First-principles data

gas-phase reaction [Mg(OH)2]2 → 2 Mg(OH)2 by ωB97M-V//PBE0-D3(BJ) in PySCF (remark: not checked against measurements) => dissociation enthalpy at 298 K 283.6 kJ/mol
non-crystalline In–Ga–Zn oxide with [In]:[Ga]:[Zn] = 3:2:1, O atom (bonded to 1 In and 2 Ga; 3.59 Å from the defect) at an O vacancy (charge 0; the missing O was bonded to 2 In and 1 Ga; nearest metals In at 1.8 Å, In at 2.3 Å, Ga at 2.6 Å, Ga at 3.0 Å and Ga at 3.3 Å) by LAK on r2SCAN geometries (remark: such values missed their lab check; a learned potential made the glass; it may ionize in a larger cell) => quadrupole coupling C_Q of ¹⁷O 5.60 MHz
amorphous SiO2 surface with OSiMe3 and OH coverages of 2.1 and 2.1 nm⁻², respectively, etch step (*O)3Si(OSi(CH3)3) + HF(g) → (*O)3SiF + Si(CH3)3(OH)(g) (HF replacing OSi(CH3)3), Si site with initial Si-O bond lengths of 1.59, 1.61, 1.65 and 1.65 Å, cleavage of the 1.59 Å bond, 1.45 nm² surface cell by HSE06-D3(BJ)//r2SCAN+rVV10 with a CCSD(T) cluster correction (remark: not checked against measurements; one patch of a glass that a learned potential made; one site of one small amorphous model) => adsorption energy before reaction (negative if bound) -0.39 eV, reaction energy (from the separated reactants to the separated products) 0.25 eV, reaction energy (from the separated reactants to the adsorbed products, before desorption) -0.35 eV, desorption energy of the gaseous product 0.60 eV
Si(100)-(2×1) with Cl-Si-Si-Cl surface dimers (one Cl per dimer atom), reaction BuSH → SBu* + H* (by S-H scission, opening one of the surface's Si-Si bonds; BuSH = butanethiol), cell footprint 1.18 nm² by r2SCAN+rVV10 => length of the new H-Si bond in the product 1.49 Å, length of the new S-Si bond in the product 2.12 Å
low-density a-InGaZnO4 (ρ = 5.24 g/cm³), O atom (neighbours Zn at 1.93 Å (which has 4 O), In at 2.10 Å (6 O), Zn at 2.11 Å (5 O), In at 2.16 Å (5 O)), defect-free, melt-quenched sample 2, broadened by 1 eV, energy scale aligned to the experimental peak of ZnO by LAK with a full core hole on r2SCAN geometries (remark: not checked against measurements; a learned potential made the glass) => peak cross-section of the O K-edge absorption (1st of 2 peaks) 0.98 Mb, peak cross-section of the O K-edge absorption (2nd of 2 peaks) 0.87 Mb
Br-loss channel forming SnCl2⁻ in DEA to gaseous SnCl2Br by r2SCAN-D4//ωB97X-D3(BJ) (remark: not checked against measurements) => thermochemical threshold energy at 0 K -0.11 eV
the aqueous cleavage of the Si-Si bond of Si(OSiH3)2(SiH3)-SiH3 (a cluster model of silicon under its native oxide) by water, 3 further explicit waters, in pure water, direct path with no adduct by ωB97M-V/C-PCM//B3LYP-D4 (remark: this method missed its lab check) => Gibbs energy barrier at 25 °C (largest rise from the reactants or any minimum reached first) 101.5 kJ/mol, log10 of the Eyring rate per bond in s⁻¹ (25 °C, in pure water) -5.0
a free-standing (101) film of 6 cation layers cut from rutile (P42/mnm) TiO2, bare by HSE06 on r2SCAN+rVV10 geometries (remark: not checked against measurements; the k-mesh can miss a band edge) => ionisation energy (mean of both faces) 7.70 eV, electron affinity (mean of both faces) 4.11 eV, calculated band gap (counting any surface states) 3.59 eV
gaseous AlMe2(SH), name: dimethyl(sulfanyl)aluminium by ωB97M-V//ωB97X-D3(BJ) (remark: not checked against measurements) => vertical ionization energy 9.81 eV, adiabatic ionization energy 9.21 eV, adiabatic electron affinity 0.07 eV, anion vertical detachment energy 0.94 eV
gas-phase electron–GeF2Br2 collision process yielding the GeF2Br⁺ fragment ion, a neutral Br atom and 2 free electrons by PBE0-D3(BJ)//ωB97X-D3(BJ) (remark: not checked against measurements) => thermochemical threshold energy at 0 K 12.46 eV
indium–lutetium neutral-atom pair in isolation, lowest state identified, atoms colliding head-on, vs. initial relative kinetic energy by scalar-relativistic LDA (remark: not checked against measurements) => distance of closest approach (at 1 eV) 2.135 Å, distance of closest approach (at 3 eV) 2.011 Å, distance of closest approach (at 10 eV) 1.778 Å, distance of closest approach (at 30 eV) 1.513 Å, distance of closest approach (at 100 eV) 1.217 Å, distance of closest approach (at 300 eV) 0.963 Å
gas-phase reaction Zr(iBu)(OMe)3 → Zr(OMe)3 + iBu by PBE0-D3(BJ) => Zr-C distance to the leaving ligand in the reactant 2.254 Å, total Wiberg-Mayer bond order to the leaving ligand 0.81, relaxed force constant of the bond that breaks 164 N/m, Bader charge on the leaving ligand in the reactant -0.55 e, electronic dissociation energy to unrelaxed fragments 332 kJ/mol
monoclinic (P21/c) Hf0.5Zr0.5O2 with In on 18.8% of the cation sites and compensating vacancies on 4.69% of the O sites, stress-free, one quasi-random Hf13Zr13In6O61 cell by HSE06 on r2SCAN+rVV10 geometries (remark: not checked against measurements) => calculated band gap (counting any defect levels) 5.03 eV
polar Pca2₁ phase of HfO2 with 3.12 cat.% Gd and 3.12 cat.% Ta, zero external stress, random alloy modelled by one Hf30GdTaO64 SQS by r2SCAN+rVV10 => mean Born effective charge of Gd 4.05 e, mean Born effective charge of Hf 5.21 e, mean Born effective charge of Ta 6.20 e, mean Born effective charge of O -2.60 e
(32-54) twin boundary in hcp ruthenium by DFT-r2SCAN (remark: not checked against measurements) => work of separation 4.80 J/m²
isolated Cu atom on Ir(111) precovered with 1/4 monolayer of S by r2SCAN+rVV10 (remark: this method missed its lab check on metal adatoms; the added element's arrangement is assumed) => adsorption energy from the free atom (negative if bound) -3.320 eV
monoclinic Cs3Cu8Se6 (C2/m), relaxed using the r2SCAN functional, b the shortest axis and a the longest by r2SCAN + spin-orbit coupling => mean Fermi velocity 2.32 ×10⁵ m/s
P in place of one Si atom 0.3 Å below the Ni/Si-terminated NiSi(111) surface, axes b < a < c by rev-vdW-DF2 => height of P above the clean surface's top atoms -0.26 Å, displacement of P from the lattice site 0.05 Å, distance from P to the nearest Ni 2.19 Å, distance from P to the nearest Si 2.60 Å, Bader charge of P -0.28 e, largest displacement of a host atom 0.06 Å
cubic GaP (F-43m), coherent twin boundary with (111) as the twin plane, rotation twin, n = 10×10²⁰ cm⁻³ by HSE06 on r2SCAN geometries (remark: not checked against measurements; the cell has little or no gap) => fault energy 15.4 mJ/m²
acid hydrolysis of the Si–N bond in the silicon nitride cluster model Si(OH)3-NH2 by H3O⁺ in aqueous solution, 1 further explicit water, etchant at 1 mol/L, associative path by LC-ωPBE-D3(BJ)/SMD//B3LYP-D4 (remark: this method missed its lab check; with so few waters the separated reactants lie too high, so the etchant seems too reactive; ωB97M-V's Si-N barriers are far below those from measured etch rates) => Gibbs energy barrier at 25 °C (largest rise from the reactants or any minimum reached first) 41.0 kJ/mol, log10 of the Eyring rate per bond in s⁻¹ (25 °C, 1 mol/L of etchant) 5.6
an isolated pair of neutral Se and Pt atoms, lowest electronic state found, positive if the Pt end is positive by scalar-relativistic r2SCAN => dipole moment (1.4 Å apart) 0.35 D, dipole moment (1.5 Å apart) 0.54 D, dipole moment (1.6 Å apart) 0.66 D, dipole moment (1.8 Å apart) 0.79 D, dipole moment (2 Å apart) 0.90 D
hexagonal La2O3 (P-3m1), Sn migration by the vacancy mechanism, path: the lowest for long-range travel within one plane, on La's site, paired with a vacancy of La, charge -2 by DFT-r2SCAN (remark: a rival form or path lies close; depends on the cell's size; it may have changed its form; not checked against measurements) => migration barrier at +2% biaxial strain in the (001) plane 1.267 eV
indium gallium oxide (amorphous, 2 In per 1 Ga), In atom (bonded to 5 O and 1 H; to 6 O without the defect; 2.18 Å from the defect) at an O vacancy holding two H (charge +2; as one H on metal and a hydroxyl; the missing O was bonded to 4 In; nearest metals In at 2.1 Å, In at 2.2 Å, In at 2.3 Å, In at 2.6 Å and In at 3.6 Å) by HSE06 on r2SCAN geometries (remark: such values missed their lab check, which had only other elements; a learned potential made the glass; the sign means little, as η is near 1) => quadrupole coupling C_Q of ¹¹⁵In 232 MHz
gas-phase dissociative electron attachment e⁻ + GeCl3(OtBu) → GeCl3 + OtBu⁻ by ωB97M-V//ωB97X-D3(BJ) (remark: not checked against measurements) => thermochemical threshold energy at 0 K 1.90 eV